DFT results

With mBEEF, we obtain for W substituting for Cr in CrPO5 [Cc] (1 in 4) a net spin moment of the cell of 4 μB and a largest spin moment on one atom of 1.977 μB.

Calculations on B substituting for C in GaMnMoC [P6₃mc, No. 186] (1 in every 8 substituted) with MACE-MPA-0 (machine-learned potential) yield a substitution energy of -0.2 eV.

With r²SCAN, we obtain for a Nb₂CN(1 1 0) slab [Cmc2₁, No. 36] (film 8.2 angstroms in thickness) a density of states within about 0.2 eV of the Fermi level of 0.494 states/eV per atom.

Calculations on Ti₈C₃N₂ [C2/m, No. 12] with HSE yield a theoretical band gap of 0.0 eV.

Calculations on a WUC₂(0 1 0) slab [Pnma, No. 62] (film 8.0 angstroms in thickness) with r²SCAN yield a density of states within about 0.2 eV of the Fermi level of 1.288 states/eV per atom.

Calculations on a neutral Ag vacancy (site 3 of 4) in Ag7Al [P4/mmm] (32-atom cell, Ag-rich) with r²SCAN yield a formation energy of 0.8 eV.

Calculations on Co₄NiMn₅ [P4/mmm, No. 123] with r²SCAN yield a magnetic moment of 2.1 μB/atom.

Calculations on a neutral missing Se atom (4-fold site) in HfCu₂Tl₂Se₄ [C2/m, No. 12] (27 atoms per supercell, pure elements as reference) with GGA-PBEsol yield a formation energy of 2.2 eV.

Calculations on TiHf₂Se₆ [C2/m, No. 12] with HSE06+D3 yield a theoretical band gap of 0.7 eV.

With r²SCAN, we obtain for neutral H at an interstitial site in LaMg₅Ba₄ [P4/mmm, No. 123] (40-atom supercell) a largest shift of a host atom of 0.077 Å.

Calculations on a Fe₃Si₄(0 1 0) slab [C2/m, No. 12] (film 5.4 angstroms in thickness) with r²SCAN (remark: doubtful) yield a surface energy of 1.9 J/m2.

Calculations on Zr substituting for Ti (7-fold site) in Ti5Te4 [I4/m] (1 in 15) with rVV10 (remark: doubtful: it includes the strain energy of another functional's geometry) yield a substitution energy of -0.1 eV.

Calculations on VTi₂WC₄ [R3m, No. 160] with GGA-PBEsol yield a formation energy of -0.6 eV/atom.

Calculations on a PtCaP(1 1 0) slab [Pmc2₁, No. 26] (film 3.8 angstroms in thickness) with HISS (remark: doubtful: it includes the strain energy of another functional's geometry) yield a surface energy of 1.1 J/m2.

With PBEsol+DMFT, we obtain for PdCrO4 [I41md] a largest lasting moment of a d shell in the paramagnet of 1.915 μB and a largest instantaneous moment of a d shell of 2.350 μB.

With HSE, we obtain for Al substituting for Ge in ordered W₀.₇₅Mo₀.₂₅Ge₀.₅Si₁.₅ [C2/m, No. 12] (Al doping level: 25%) a density of states within about 0.4 eV of the Fermi level of 0.154 states/eV per atom.

Calculations on the (11-20) surface of YCuS2 [P3m1] (7.7 Å film) with GW (G0W0@PBE) yield a theoretical smallest direct gap of 3.072 eV.

Calculations on CrMn5 [Amm2] with PBEsol+DMFT yield a largest lasting moment of a d shell in the paramagnet of 0.522 μB, a largest instantaneous moment of a d shell of 2.098 μB and a mass enhancement of the quasiparticles of 1.540.

Calculations on Nb substituting for Mo in VMoSb4 [Cm] (1 in 6) with mBEEF yield a density of states within about 0.4 eV of the Fermi level of 0.458 states/eV per atom.

With HSE, we obtain for Hf substituting for Al in AlWO₄ [C2/m, No. 12] (1 in every 6 substituted) (remark: doubtful: it includes the strain energy of another functional's geometry) a substitution energy of 0.3 eV.

Calculations on an In₂CuAgSe₄(1 0 0) slab [I-42m, No. 121] (film 14.8 angstroms in thickness) with HLE16 yield an electron affinity of 6.5 eV.

With DFT-LDA, we obtain for a SnPb₅S₆(1 1 0) slab [P2/m, No. 10] (film 10.8 angstroms in thickness) (remark: doubtful: it includes the strain energy of another functional's geometry) a surface energy of 0.6 J/m2.

With HSE, we obtain for a PtFeHf₄(1 0 1) slab [P4/mcc, No. 124] (film 8.3 angstroms in thickness) (remark: doubtful: it includes the strain energy of another functional's geometry) a surface energy of 2.0 J/m2.

Calculations on Sn substituting for In (site 2 of 3) in In3AlN3As [Pm] (under +2.4% of biaxial strain in the (100) plane (on the ordered crystal's own axes), 8.33% Sn) with GGA-PBEsol yield a lattice constant a of 5.800 Å, a lattice constant b of 3.747 Å, a lattice constant c of 6.414 Å, a mean distance from the doped site to its 3 nearest neighbours of 2.146 Å and a change in volume per atom of 0.456 %.